DFT results

## bare Ru(0001), reaction Si(OH)(OtBu)3 → C12H27O4Si* + H* (by O-H scission; Si(OH)(OtBu)3 = tris(tert-butoxy)(hydroxy)silane) at a full inhibitor layer of aniline (bound by aniline → C6H6N* + ½ H2; 1.9 per nm²), 1.57 nm² cell
optB88-vdW//r²SCAN+rVV10 results
remark: not checked against measurements
transition-state energy (relative to the separated reactants): -0.78 eV
activation barrier (from the adsorbed state): 0.94 eV
shift of the transition-state energy by the inhibitor (inhibited less uninhibited surface, each at its best site): 0.31 eV
reaction energy (from the separated reactants to the adsorbed products): -1.58 eV

## clean W(110), reaction [C4H9S]* + SiH3(NiPr2) → NiPr2* + [C4H9S]SiH3 (SiH3(NiPr2) = (diisopropylamino)silane) at a full inhibitor layer of butanethiol (bound by BuSH → C4H9S* + ½ H2; 6.1 per nm²), 1.48 nm² supercell
r²SCAN+rVV10 results
remark: not checked against measurements; from a constrained structure, not a true saddle
transition-state energy (relative to the separated reactants): 7.27 eV
activation barrier (from the adsorbed state): 7.65 eV